Calculated properties

Within r2SCAN, the calcium palladium arsenide CaPdAs₂ (Cmcm) is found to have a lightness in the CIE L*a*b* color space of 76, a CIELAB a* (+ red, − green) of 3, a color parameter b* of 12 and a colour coordinate C* (CIELAB) of 12.
intermetallic CaFe₄Sn₆ (Fmm2) was studied in r2SCAN, where its density of states at the Fermi level with spin-orbit coupling equals 0.52 per eV per atom.
intermetallic NiPd₂Cu (P4/mmm) was studied in r2SCAN, where its mean Bader atomic volume of nickel equals 11.0 Å³, its mean Bader atomic volume of palladium equals 15.3 Å³ and its mean Bader atomic volume of copper equals 10.8 Å³.
Within r2SCAN, the iron nickel nitride Fe₃Ni₂N (P4₁32) is found to have a plasma frequency of 2.34 eV, an rms electron group velocity at E_F of 1.64 ×10⁵ m/s, a ρ_0λ product of 22.7 ×10⁻¹⁶ Ω m² and a spin polarization of the current of 56 %.
SrZrGeO5 (C2/c) was studied in HSE06, where its theoretical minimum direct band gap equals 5.49 eV and its theoretical band gap including spin-orbit coupling equals 5.49 eV.
the magnesium palladium tin silicide Mg₂Pd₅SnSi₂ (P4/mbm) was studied in r2SCAN, where its density of states at the Fermi level with spin-orbit coupling equals 0.30 per eV per atom.
Within r²SCAN+U, SrMn₂(PO₄)₂ (R-3) is found to have an average spin moment per Mn atom including induced moments of 5 μB.
TaV5Ru6 (Cmmm) was studied in r2SCAN, where its magnetization M equals 0.4 μ_B/atom.
Na₂BeB₂O₅ (C2/c) was studied in r²SCAN shifted to the HSE06 gap, where its n_∞ equals 1.54, its electronic dielectric constant equals 2.38, its refractive index at 589 nm equals 1.55, its static electronic birefringence equals 0.079, its birefringence at 589 nm equals 0.082 and its V-number equals 74.
intermetallic Mn₂Pd₉Al (P4/mmm) was studied in r2SCAN, where its mean atomic volume equals 15 Å³ per atom.
Within r2SCAN, intermetallic NiRhIn₂ (P4/mmm) is found to have a hyperbolic window width of 0.00 eV and an average interband ε₂ between 800 and 2500 nm of 16.
Within r2SCAN, intermetallic NiPd₉Zn₂ (P4/mmm) is found to have a zz component of the Ni electric-field-gradient tensor in its principal axis system of 6.65 ×10²¹ V/m², an asymmetry parameter η of the Ni EFG tensor of 0.00, a Ni quadrupolar coupling magnitude of 26.0 MHz, a highest zero-field quadrupole resonance frequency of the Ni nuclei of 13.0 MHz and a zz component of the Zn electric-field-gradient tensor in its principal axis system of -0.03 ×10²¹ V/m².
Within r²SCAN shifted to the HSE06 gap, the rubidium palladium sulfide Rb₂Pd₃S₄ (Fmmm) is found to have a theoretical optical absorption onset relative to E_g of 0.15 eV, an optical absorption edge at 10 μm⁻¹ (direct transitions only) of 2.71 eV, a direct optical absorption coefficient α at λ = 589 nm of 0.00 per μm and an ideal PCE at 0.5 μm absorber thickness (direct transitions only) of 14.2 %.
Within r2SCAN, the zirconium nickel arsenide Zr₆NiAs₂ (P-62m) is found to have an unscreened Drude plasma energy of 3.12 eV, a minimum unscreened plasma energy over polarizations of 2.08 eV, a lowest plasmon energy ħω_pl of 17.73 eV, a solar absorptance α_s (opaque) of 44 %, a T_vis of a 10 nm film of 23 % and a hyperbolic window width of 0.00 eV.
Within r²SCAN+rVV10, the strontium yttrium copper telluride SrYCuTe₃ (P2₁/m) is found to have a first-order pressure coefficient of the electronic gap of -28.6 meV/GPa, a theoretical V(dE_g/dV) of 1.17 eV, a theoretical direct-gap volume deformation potential a_V of 1.17 eV and a bulk modulus −V(∂P/∂V) of 40.9 GPa.
NaLiAlTi(PO₄)₃ (C2) was studied in r2SCAN, where its energy above the convex hull equals 14 meV per atom, its atomization energy per atom equals 5.65 eV/atom and its calculated density equals 2.92 g/cm^3.
PbTe₅O₁₁ (C2/c) was studied in r2SCAN, where its theoretical band gap equals 3.6 eV.
the cesium lithium iridium oxide Cs₃LiIrO₄ (C2/c) was studied in r2SCAN, where its electron band mass equals 21.00 m₀.
intermetallic Ca₃Cu (P4/mmm) was studied in r2SCAN, where its heat of formation equals 0.0 eV/atom.
ScCo6Si6 (P6/mmm) was studied in r2SCAN, where its shear modulus μ equals 145 GPa, its Young modulus equals 353 GPa, its Poisson's ratio equals 0.22, its calculated density equals 6.20 g/cm^3, its bulk modulus −V(∂P/∂V) equals 210 GPa and its universal anisotropic index equals 0.23.
intermetallic SrCa₄Zn₅ (P4/mmm) was studied in r2SCAN, where its heat of formation equals -0.2 eV/atom.
Within r2SCAN, BaAu2Al3 (Cmcm) is found to have a mean Bader atomic volume of barium of 27.3 Å³, a mean Bader atomic volume of gold of 30.5 Å³ and a mean Bader atomic volume of aluminum of 13.5 Å³.
UH8C14O6 (C2/m) was studied in r²SCAN with spin–orbit coupling, where its VB spin splitting equals 0.00 meV, its linear spin-splitting coefficient for holes equals 0.00 eV Å, its conduction-band spin splitting equals 0.00 meV and its linear spin-splitting coefficient of the conduction band equals 0.00 eV Å.
Within r²SCAN+rVV10, C₁₃H₁₃BrF₃NO₅ (P-1) is found to have a minimum C–Br interatomic distance of 1.90 Å.
Within r2SCAN, Eu(BH₄)₂ (Pbcn) is found to have a bulk modulus B of 22 GPa.
the sodium copper hafnium selenide Na₂Cu₂HfSe₄ (C2/m) was studied in r2SCAN, where its zz component of the Na electric-field-gradient tensor in its principal axis system equals -0.35 ×10²¹ V/m², its asymmetry parameter η of the Na EFG tensor equals 1, its Na quadrupolar coupling magnitude equals 0.884 MHz, its highest zero-field quadrupole resonance frequency of the Na nuclei equals 0.510 MHz, its zz component of the Cu electric-field-gradient tensor in its principal axis system equals 1.49 ×10²¹ V/m² and its asymmetry parameter η of the Cu EFG tensor equals 0.43.
the strontium niobium oxide Sr₄Nb₂O₉ (Immm) was studied in r2SCAN, where its 4d orbital population per Nb atom (occupied states) equals 2.6, its DOS-weighted average of E − E_VBM over occupied Nb 4d states equals -3.48 eV, its 2p orbital population per O atom (occupied states) equals 5.1 and its DOS-weighted average of E − E_VBM over occupied O 2p states equals -1.92 eV.
Within r2SCAN, Y6NiRu5 (Immm) is found to have a mean atomic volume of 19 Å³ per atom.
Within r2SCAN, intermetallic W₇Mn (R-3m) is found to have a theoretical band gap of 0.0 eV.
Within r²SCAN shifted to the HSE06 gap, the cerium aluminum vanadium sulfide Ce₃AlVS₇ (P6₃) is found to have a n_⊥c (λ = 589 nm) of 2.59 and an index of refraction along c at a wavelength of 589 nm of 2.60.
intermetallic CaPd₄ (I4/m) was studied in r2SCAN, where its 4d orbital population per Pd atom (occupied states) equals 9.5 and its E_F-referenced center of mass of the occupied Pd 4d partial DOS equals -2.21 eV.
Within r2SCAN, CrNiRh6 (P4/mmm) is found to have a saturation magnetisation μ_0M_s of 0.022 T and a spin polarization of the density of states at the Fermi level of -38 %.